fluorinated anatase TiO2(001), with 4.7 terminal F per nm², etch step HCl(g) → Cl (on 1 Ti) + H (on 1 O) (HCl splitting its H-Cl bond, starting over Ti and O), 1.28 nm² supercell by ωB97M-V//r2SCAN+rVV10 (remark: not checked against measurements; other bonds change too) -> net energy change ΔE from infinitely separated reactants to the lowest-energy product structure found for the same dissociation (whether or not bonded as in the equation) -0.70 eV
2H-WSe2 (space group P6_3/mmc), C at the W position, atoms exchanged with reservoirs of the pure elements by HSE06 (remark: a hybrid suits this metal reservoir poorly; not checked against measurements) -> formation energy with the Fermi level at midgap 7.34 eV, q minimizing the formation energy E_f(q) at EF = Eg/2 above the VBM -1 e, ΔEf(q = +1) with the Fermi energy at the VBM 7.43 eV, ΔEf(q = 0) with the Fermi energy at the VBM 7.46 eV, ΔEf(q = -1) with the Fermi energy at the VBM 8.10 eV, ΔEf(q = -2) with the Fermi energy at the VBM 9.32 eV
bare Ru(0001), surface Ru atom (bonded to 9 Ru, and to N and Al of the adsorbate; 0.1 Å above the adsorbate-free surface's top heavy atom; one of 3 alike) beside intact adsorbed Al(NMe2)3, coverage 0.99 per nm² by r2SCAN+rVV10 -> length of the shortest ruthenium–ruthenium bond 2.63 Å, longest Ru–Ru bond 2.89 Å, bond length between surface Ru and adsorbate N 2.28 Å, bond length between surface Ru and adsorbate Al 2.57 Å
Rh growth on Rh(111) by thermal ALD with dicarbonyl(ethylcyclopentadienyl)rhodium followed by O2 and then H2, doses: 10 Pa for 2 s then 100 Pa for 10 s then 100 Pa for 10 s, with 5 s purges by a mean-field microkinetic model on rev-vdW-DF2 (worse than guessing on published processes) (remark: this model missed its lab check; the model has no sink for the precursor's carbon, so any that stays limits growth; no growth of Rh; that may be false, as this functional puts deposition too far uphill; not yet steady) -> net growth per cycle of rhodium at a deposition temperature of 100 °C 0.020 atoms/nm²
amorphous In-Ga-Zn oxide (In:Ga:Zn = 1:1:2), In atom (neighbours O at 2.08, 2.11 and 2.15 Å; nearest metal Zn at 2.70 Å; 2.45 Å from the defect) with the most spin in its sphere at an O vacancy holding one H (charge 0; as H on metal; the missing O was bonded to 1 In, 1 Ga and 2 Zn; nearest metals Ga at 1.8 Å, Zn at 2.3 Å, In at 2.5 Å, Zn at 2.5 Å and Ga at 3.4 Å) by LAK on r2SCAN geometries (remark: a learned potential made the glass; this form is never the stable one in HSE06) -> s-orbital spin population in the atom's PAW sphere 0.178 electrons, atomic p spin population (PAW sphere) 0.102 electrons, d-orbital spin population in the atom's PAW sphere -0.007 electrons
F-decorated O vacancy close to the interface of HfO2 on Si(001), 0.3 Å into the amorphous HfO2 from interface 1, the upper (001) face of Si against HfO2 by HISS (remark: one site in one model; one charge is only metastable; the same calculation in HSE06 missed its lab check) -> ε(+1/0) − E_VBM, Si 1.83 eV, ε(+1/-1) − E_VBM, Si 1.43 eV
the reaction CH2CH* → C2H2* + H* on Co/Si-terminated CoSi(100) by r2SCAN+rVV10//rev-vdW-DF2 (remark: the same calculation in rev-vdW-DF2 missed its lab check; the slab's lower magnetic state isn't used) -> ETS − EIS, with the adsorbed reactant as initial state 1.38 eV
amorphous SiO2 with 4.1×10¹⁴ OH/cm², reaction O-H* + Ru(EtCp)(NC4H4) → O-Ru(EtCp)* + pyrrole (Ru(EtCp)(NC4H4) = (ethylcyclopentadienyl)(pyrrolyl)ruthenium) at a full inhibitor layer of acetic acid (bound by AcOH + OH* → C2H3O2* + H2O; 3.4 per nm²), lateral cell area 1.45 nm², under 10 Pa of gas by transition-state theory on HSE06-D3(BJ)//r2SCAN+rVV10 (remark: not checked against measurements; from a constrained structure, not a true saddle; one patch of a glass that a learned potential made; the slab has a lower form; with estimated vibrations) -> Arrhenius Ea of the reaction from the adsorbed state at 250 °C 2.59 eV, log10 of the forward rate constant from the adsorbed state (s⁻¹) at 250 °C -13.2, common logarithm of the rate coefficient for the reverse process (per second) at 250 °C 1.3, lg of the reactive collision probability at the surface at 250 °C -24.8
amorphous In-Ga-Zn oxide (In:Ga:Zn = 10:1:1), O atom (neighbours Ga at 1.90 Å (which has 4 O), In at 2.09 Å (5 O), In at 2.29 Å (6 O), In at 2.29 Å (4 O); 2.69 Å from the defect) at an O vacancy (charge 0; the missing O was bonded to 3 In; nearest metals In at 2.0 Å, In at 2.1 Å, In at 2.3 Å, In at 2.9 Å and Zn at 3.2 Å) by HSE06 ΔSCF on r2SCAN geometries (remark: not checked against measurements; a learned potential made the glass; it may ionize in a larger cell) -> O 1s BE shift vs. mean O BE of the defect-free film 0.52 eV
AlBrI3/γ-TiAl(110) (Al-terminated) by rev-vdW-DF2 (remark: this method missed its lab check) -> formation energy w.r.t. Al(s) + HBr(g) + HI(g) + H2(g) -5.94 eV
Cu(111) (one adatom), added Cu atom (originally bonded to 3 Cu) carrying 2 Cl and 1 N2H4, 1.37 nm² supercell by r2SCAN+rVV10 -> QTAIM charge of the Cu atom 0.56 e, net Bader charge of all ligands -1.05 e, displacement of the Cu atom away from the surface 0.16 Å, shortest bond distance from the Cu atom to the surface 2.44 Å, number of unbroken bonds between the Cu atom and the surface 3
free-standing (101) slab of polar orthorhombic (Pca21) ZrO2 with 8 cation layers, c as the polar axis, uptake of 4 H2O per surface in a 37 Å² cell by r2SCAN+rVV10 (remark: this method missed its lab check; includes the effect of the field from its faces' net charge; it may have no barrier to the lower form; only metastable) -> binding energy per adsorbed H2O relative to the pristine film (negative for favorable binding) -1.423 eV
bare Ge(100), with buckled dimers (p(2×2)), etch step (*Ge)2(*GeBr)GeBr → the surface without it + GeBr2(g) (GeBr2 leaving, with its neighbour's Br; once the site has reacted with 1 Br2), 1.28 nm² cell by r2SCAN+rVV10 (remark: for the first to leave a perfect terrace) -> ZPVE correction to the reaction energy to the isolated products -0.08 eV
MgO (space group Fm-3m), pair made of H at an interstitial site and F at the O position, energetically preferred configuration in each charge state by r²SCAN (remark: the pair may not be bound; not checked against measurements) -> minimum principal component of the elastic dipole tensor, charge state +2, Fermi level at the valence band maximum (positive for expansion) 5.2 eV, middle principal elastic dipole moment at charge +2, Fermi level at VBM (sign convention: positive expands the crystal) 10.5 eV, P1 in the +2 charge state for EF = Ev (elastic dipole principal values ordered P1 ≥ P2 ≥ P3, positive for dilatation of the crystal) 10.7 eV
gas-phase ion-pair dissociation e⁻ + GeH3(NiPr2) → GeH2(NiPr2)⁺ + H⁻ + e⁻ by ωB97M-V//ωB97X-D3(BJ) (remark: not checked against measurements) -> thermodynamic threshold (T = 0 K) 8.73 eV
T-phase (P4mm) BaTiO3 (001) layer between two grounded Pt (001) contacts, 13 cation planes thick, ending in BaO, fcc Pt strained to fit the film, abrupt single-domain model by RPBE on r2SCAN+rVV10 geometries (remark: the same calculation in HSE06 missed its lab check) -> electron injection barrier at the electrode from which the polarization points away 0.50 eV, electron SBH at the interface on the head side of the polarization vector 0.87 eV, Schottky barrier for holes ΦBp (P away from the contact) 1.42 eV, hole injection barrier at the electrode to which the polarization points 1.05 eV
Hf0.5Zr0.5O2 in the monoclinic P21/c structure with 1.56% O-site vacancies, uncompensated, 0% biaxial strain relative to the polar phase's (001) plane, lowest-energy orientation for this phase, one Hf16Zr16O63 SQS cell by LDA (remark: not checked against measurements) -> tr(ε^S)/3 (static, relative) 18.5, out-of-plane static permittivity at fixed strain, long axis along the film normal and twofold axis in plane 15.2, average high-frequency dielectric constant ε∞ 5.38, smallest eigenvalue of the static εr tensor at zero strain change 14.9, second-largest principal static permittivity at constant strain 19.6, largest principal static relative permittivity ε^S 21.0
gaseous InMeBr, name: bromo(methyl)indium by binary-encounter-Bethe (BEB) theory on Hartree-Fock orbitals with an ωB97M-V threshold (remark: not checked against measurements) -> Maxwellian electron-impact ionization rate coefficient at Te = 2 eV 6.1e-16 m³/s, Maxwellian electron-impact ionization rate coefficient at Te = 3 eV 3.9e-15 m³/s, Maxwellian electron-impact ionization rate coefficient at Te = 5 eV 2.1e-14 m³/s, Maxwellian electron-impact ionization rate coefficient at Te = 10 eV 9.3e-14 m³/s
amorphous Al2O3 with 7.2 OH per nm², reaction O-H* + Ru(tmm)(CO)3 → O-Ru(CO)3(tmm·H)* (Ru(tmm)(CO)3 = tricarbonyl(trimethylenemethane)ruthenium) at a full inhibitor layer of bis(dimethylamino)dimethylsilane (bound by SiMe2(NMe2)2 + H* → SiC4H12N* + C2H7N; 1.8 per nm²), less one molecule per cell,, 1.11 nm² cell by ωB97M-V//r2SCAN+rVV10 (remark: not checked against measurements; one patch of a glass that a learned potential made; the slab has a lower form) -> ΔE, separated reactants → adsorbed products -0.25 eV
gas-phase reaction SiH2Me2 → SiHMe + CH4 by CCSD(T)//PBE0-D3(BJ) (remark: the same calculation in ωB97M-V missed its lab check) -> one-step activation enthalpy at 298 K 308.4 kJ mol⁻¹
clean 2×1 two-atomic-layer Ge film on Si(001), neutral In atom on Si's site, 2.36 nm² supercell by r2SCAN+rVV10 (remark: this method missed its lab check; includes a rearrangement of the surface) -> segregation energy from the ninth to the third atomic layer (under a dimer row), negative if favourable -0.93 eV, ΔE_seg (L9 → L4, sub-dimer-row site), <0 favourable -0.36 eV
intermediate in the aqueous oxidation of the Si-Ge bond of Si(OSiH3)3-GeH3 (a cluster model of SiGe under its native oxide) by peracetic acid, 3 further explicit waters, etchant at 1 mol/L, multistep oxidation; at this point: adduct by ωB97M-V/SMD//B3LYP-D4 -> Wiberg bond index (WBI) for the Si-Ge bond to the departing group 0.81, IAO-derived charge of the silicon center 1.52 e, IAO-derived partial atomic charge on the Ge being displaced 0.14 e
Sn_W in the outermost atomic layer of W(100) by RPBE on rescaled rev-vdW-DF2 geometries (remark: the same calculation in rev-vdW-DF2 missed its lab check on pure metals) -> substitutional energy of Sn at the W site (reference states: crystalline α-Sn and W) -1.74 eV, E_segr from a like site at 4.6 Å depth to this site (negative if exothermic) -4.01 eV
non-crystalline InGaZnO4 formed by cooling at 270 kelvin per picosecond, O atom (bonded to 1 In, 1 Ga and 2 Zn; 3.23 Å from the defect) at interstitial H (charge +1; as a hydroxyl; nearest metals In at 2.4 Å, In at 2.6 Å, Zn at 2.8 Å, Zn at 2.8 Å and Ga at 2.8 Å) by LAK on r2SCAN geometries (remark: such values missed their lab check; a learned potential made the glass) -> ¹⁷O quadrupole coupling C_Q (eQV_zz/h) -2.49 MHz
interstitial O2 molecule in 2:1:3 amorphous In-Ga-Zn oxide (ratio In:Ga:Zn), at a site beside a void where it rests at charge 0 as a triplet O2 molecule, with O bonded to Zn at 2.32 Å, and O bonded to Zn at 2.35 Å by r²SCAN (remark: a learned potential made the glass; not checked against measurements, and a related check on crystals missed; one site in one model) -> (-/2-) CTL below the CBM 0.73 eV
fcc Al(111) under a thin melt-quenched TaN layer, layer of 43 atoms per nm², mean of 2 samples, 111 Å² surface cell by r²SCAN (remark: not checked against measurements; a learned potential made the layer) -> k∥-conserving fraction of electron reflection 0.17, share of reflected electrons that change band 0.12
clean Si0.5Ge0.5(001)-2×1, band of the symmetric As-H stretch of AsH2 bonded to Si (one mode per cell) at the reacting site after the step AsH3(g) → AsH2* + H* (at the two atoms of one dimer (bare Si and bare Si)), 2.5 nm² surface cell by PBEsol (remark: the product may have lower forms) -> mean length of the bonds involved in the stretch 1.538 Å
HBr on I-precovered Mo(110) (6.2 I/nm²), supercell area of 1.12 nm² by rev-vdW-DF2 -> minimum adsorbate–surface Br–Mo distance 2.75 Å, internal Br-H bond length of the adsorbate 1.55 Å
the gas-phase dissociative ionization e⁻ + AuCl(N2) → Au(N2)⁺ (rearranged) + Cl + 2 e⁻ by B2GP-PLYP-D3(BJ)//ωB97X-D3(BJ) (remark: not checked against measurements) -> thermodynamic threshold (T = 0 K) 12.21 eV
vacancy-compensated Be-doped wurtzite GaN (Be on 6.25% of cation sites, vacancies on 2.08% of N sites), 0 GPa, Ga45Be3N47 quasirandom supercell, single configuration by HSE06 (remark: not checked against measurements) -> electromechanical coupling coefficient k_t² 1.7 %
4H-SiC (space group P6_3mc), pair made of a Si vacancy and F at the C position, C_h–Si_k site pair, total magnetization 1 μ_B (q = 0) and 0 μ_B (q = -1) by r²SCAN (remark: such energies were too low in their lab check) -> vertical emission energy for radiative electron capture at charge state 0 0.58 eV, vertical optical ionization energy, electron to the conduction band, initial charge state -1 1.18 eV, vertical luminescence energy for valence-band hole capture, initial defect charge -1 1.43 eV, vertical optical ionization energy, hole to the valence band, initial charge state 0 2.03 eV
clean TiN(100), WCl5 adsorbed on a full inhibitor layer of bis(dimethylamino)dimethylsilane (bound by SiMe2(NMe2)2 → SiC4H12N* + C2H6N*; 1.1 per nm²), less one molecule per cell,, surface cell area 1.78 nm² by r2SCAN+rVV10 (remark: its electronic state is in doubt) -> closest approach of the molecule's Cl to any surface Ti atom 2.43 Å, closest approach of the molecule's W to any surface N atom 2.14 Å, vertical distance of the precursor's W above the undisturbed layer's highest heavy atom -0.7 Å, net charge of the adsorbed molecule by Bader charge analysis -1.43 e